First-principles data

Crystal; Symmetry; System; Functional; Remark; Result
ordered Sn0.5Si0.5O2; P21; -; DFT (PBE); doubtful; orientationally averaged effective hole mass (harmonic average) 4.384 m₀
IrCo2NiAl4; Pmm2; -; DFT (PBEsol); -; total magnetic moment per atom 0.04 Bohr magnetons per atom
PbAl2; Immm; -; PET-MAD-S 1.6 (machine-learned potential); -; bulk modulus 52 GPa
ZrSeTe; -; free-standing 2D crystal, +1.6% in-plane uniaxial strain perpendicular to the shortest lattice vector, other dimensions fixed; DFT (PBE); -; DOS within ~0.2 eV of EF 0.242 states/eV per atom